Computed values

PBEsol predicts that Pca2₁ HfO2 with 18.8% Cr on cation sites, compensated by vacancies on 4.69% of O sites (fully relaxed, single Hf26Cr6O61 SQS) (remark: not checked against measurements) has a calculated energy gap (counting any defect levels) of 0.9 eV. HSE06 on r2SCAN+rVV10 geometries predicts that wurtzite Al0.67Sc0.33N with Ga on 16.7% of the cation sites ((0001) film at -3% biaxial strain, one quasi-random Al24Sc16Ga8N48 cell) (remark: this method missed its lab check) has a calculated energy gap (counting any defect levels) of 4.8 eV. r2SCAN+rVV10 gives tetragonal-phase HfO2 with space group P42/nmc (in-plane cell vectors of the polar phase's (001) plane scaled by +1% biaxial strain, own orientation of lowest energy) (remark: not checked against measurements) a calculated energy gap of 5.2 eV. HSE06 on r2SCAN+rVV10 geometries gives polar orthorhombic Hf0.5Zr0.5O2 (space group Pca2_1) with 6.25% of the cations replaced by Gd and 6.25% by Ta (fully relaxed, single Hf14Zr14Gd2Ta2O64 SQS) (remark: not checked against measurements; 4f levels left out) a calculated energy gap (counting any defect levels) of 5.3 eV. r2SCAN+rVV10 predicts that monoclinic (P21/c) ZrO2 with Y on 3.12% of cation sites and F on 1.56% of anion sites (fully relaxed, single Zr31YO63F SQS) (remark: not checked against measurements) has a calculated energy gap (counting any defect levels) of 4.2 eV. LDA predicts that Pr-doped monoclinic ZrO2 (P21/c) with Pr on 6.25% of cation sites and charge-compensating vacancies on 1.56% of O sites (fully relaxed, single Zr30Pr2O63 SQS) (remark: not checked against measurements; 4f levels left out) has a calculated energy gap (counting any defect levels) of 3.4 eV. LDA gives ZrO2 in the tetragonal P42/nmc structure with Er replacing 6.25% of the cations, charge-balanced by vacancies on 1.56% of the O sites (fully relaxed, single Zr30Er2O63 SQS) (remark: not checked against measurements; 4f levels left out) a calculated energy gap (counting any defect levels) of 3.9 eV. DD-PBE0 on r2SCAN+rVV10 geometries predicts that rutile-phase TiO2 (pseudomorphic (111) layer, biaxial strain ε∥ = -3%, sp. gr. Cm) (remark: not checked against measurements) has a calculated energy gap of 3.0 eV. HSE06 on r2SCAN+rVV10 geometries gives rhombohedral TiBaO3 (space group R3m) a calculated energy gap of 3.9 eV. When TiBaO3 (tetragonal, P4mm) is measured, the band gap is 3.3 eV. HSE06 on r2SCAN+rVV10 geometries predicts that wurtzite ZnO alloyed with Sr at 33.3% of the cation sites (unstressed, one Zn32Sr16O48 SQS, uniform polarity inversion across the flat-layer hexagonal state) has a calculated energy gap (at the transition state) of 3.0 eV. HSE06 on r2SCAN+rVV10 geometries gives HfO2:Ti (Pca2₁, Ti on 6.25% of cation sites) (zero stress, single Hf30Ti2O64 SQS, lowest-energy unconstrained switching path found, 32 f.u. reversed) a calculated energy gap (at the transition state) of 4.6 eV. HSE06 on r2SCAN+rVV10 geometries predicts that wurtzite GaN alloyed with Er at 33.3% of the cation sites (zero stress, single Ga32Er16N48 SQS, lowest-energy unconstrained switching path found, 48 f.u. reversed) (remark: 4f levels left out) has a calculated energy gap (at the transition state) of 2.7 eV. HSE06 gives wurtzite-type AlN with indium substituted on 12.5% and lanthanum on 12.5% of the cation sites (fully relaxed, single Al36In6La6N48 SQS) (remark: this method missed its lab check) a calculated energy gap (counting any defect levels) of 3.3 eV. HSE06 predicts that Sr-doped monoclinic HfO2 (P21/c) with Sr on 3.12% of cation sites and charge-compensating vacancies on 1.56% of O sites (fully relaxed, single Hf31SrO63 SQS) (remark: not checked against measurements) has a calculated energy gap (counting any defect levels) of 5.5 eV. HSE06 on r2SCAN+rVV10 geometries predicts that HfO2:Ce (Pca2₁, Ce on 6.25% of cation sites) ((001)-oriented film at -3% epitaxial strain, biaxial, one Hf30Ce2O64 special quasirandom structure, uniform switching through the t-phase) has a calculated energy gap (at the transition state) of 4.3 eV. HSE06 on r2SCAN+rVV10 geometries gives rutile TiO2 with 2 Al for Ti and 1 O vacancy in 16 formula units (lowest arrangement found, (100) film at +1% biaxial strain, space group P1) (remark: not checked against measurements; the rutile cell can't hold a distortion that may lower it) a calculated energy gap of 3.5 eV. HSE06 gives P21/c HfO2 co-doped with 12.5% Gd and 6.25% Ce on the cation sublattice, charge-compensated by vacancies on 3.12% of O sites (fully relaxed, single Hf26Gd4Ce2O62 SQS) (remark: not checked against measurements; 4f levels left out) a calculated energy gap (counting any defect levels) of 3.9 eV. HSE06 on r2SCAN+rVV10 geometries gives w-AlN:(Ti,C) with Ti substituting 4.17% of cations and C substituting 4.17% of anions (unstressed, one Al46Ti2C2N46 SQS, uniform polarity inversion across the flat-layer hexagonal state) a calculated energy gap (at the transition state) of 3.3 eV. LDA gives P21/c ZrO2 co-doped with 12.5% La and 6.25% Ge on the cation sublattice, charge-compensated by vacancies on 3.12% of O sites (fully relaxed, single Zr26La4Ge2O62 SQS) (remark: not checked against measurements) a calculated energy gap (counting any defect levels) of 3.4 eV. PBEsol gives polar orthorhombic (space group No. 29) HfO2 co-substituted with Gd (3.12% of cation sites) and Sc (3.12% of cation sites) plus compensating O-site vacancies (1.56% of O sites) (fully relaxed, single Hf30GdScO63 SQS) (remark: not checked against measurements; 4f levels left out) a calculated energy gap (counting any defect levels) of 3.5 eV. HSE06 gives polar orthorhombic (Pca2_1) HfO2, Ce on 12.5% of cation sites, dopants filling adjacent cation planes in turn, planes normal to the polar phase's c axis (no applied stress or strain, modeled with a Hf28Ce4O64 cell) (remark: not checked against measurements) a calculated energy gap (counting any defect levels) of 4.0 eV. PBEsol gives Al-doped monoclinic Hf0.5Zr0.5O2 (P21/c) with Al on 12.5% of cation sites and charge-compensating vacancies on 3.12% of O sites (coherent with the (111) plane of the polar phase at +2% biaxial strain, in its own most stable orientation, one SQS supercell (Hf14Zr14Al4O62)) (remark: not checked against measurements) a calculated energy gap (counting any defect levels) of 3.5 eV. HSE06 gives monoclinic (P21/c) ZrO2 with C on 12.5% of the cation sites (stress-free, one quasi-random Zr28C4O64 cell) (remark: not checked against measurements) a calculated energy gap (counting any defect levels) of 4.4 eV. HSE06 on r2SCAN+rVV10 geometries predicts that Be-doped layered hexagonal Zn0.67Mg0.33O (16.7% of cation sites, layers held flat) (fully relaxed, single Zn24Mg16Be8O48 SQS) (remark: this method missed its lab check) has a calculated energy gap (counting any defect levels) of 3.6 eV. r2SCAN predicts that Pca2₁ HfO2 with 6.25% Al on cation sites, compensated by vacancies on 1.56% of O sites ((001) layer biaxially strained by 0%, one Hf30Al2O63 quasirandom cell, no configurational averaging) (remark: not checked against measurements) has a calculated energy gap (counting any defect levels) of 4.3 eV. HSE06 on r2SCAN+rVV10 geometries gives parallel-stacked bilayer MoSe2 in AbA BcB registry (biaxial strain ε = -4%, site order: bottom to top, uppercase = anion) (remark: not checked against measurements) a calculated energy gap of 1.7 eV. PBEsol predicts that monoclinic (P21/c) Hf0.5Zr0.5O2 with Ca on 3.12% of the cation sites and compensating vacancies on 1.56% of the O sites (clamped to the polar phase's (001) plane at -3% biaxial strain, in its own lowest orientation, one quasi-random Zr16Hf15CaO63 cell) (remark: not checked against measurements) has a calculated energy gap (counting any defect levels) of 3.7 eV. HSE06 on r2SCAN+rVV10 geometries predicts that zinc blende GaN co-doped with 4.17% Mg and 4.17% Hf on the cation sites (fully relaxed, single Ga44Mg2Hf2N48 SQS) (remark: this method missed its lab check) has a calculated energy gap (counting any defect levels) of 2.8 eV. r2SCAN+rVV10 gives anatase TiO2:Gd (2 Gd replacing Ti, 1 O vacancy, 8-formula-unit cell) (space group P1, fully optimized lattice, most stable atomic arrangement found) (remark: not checked against measurements; the anatase cell is probably only metastable; the anatase cell is partly reconstructed; 4f levels left out) a calculated energy gap of 3.3 eV. HSE06 on r2SCAN+rVV10 geometries gives rutile-phase TiO2 ((111)-oriented film strained by 25% of its lattice mismatch with WO2, C2/c phase) (remark: not checked against measurements) a calculated energy gap of 3.4 eV. r2SCAN predicts that t-phase (P42/nmc) HfO2 with Sc dopants on 6.25% of cation sites and both compensating (1.56%) and uncompensated (3.12%) vacancies on the O sublattice (fully relaxed, single Hf30Sc2O61 SQS) (remark: not checked against measurements; the tetragonal cell is distorted, and is tetragonal only on average) has a calculated energy gap (counting any defect levels) of 1.4 eV. HSE06 on r2SCAN+rVV10 geometries predicts that hexagonal wurtzite ZnO ((0001) thin film under -2% biaxial strain) (remark: this method missed its lab check) has a calculated energy gap of 2.5 eV.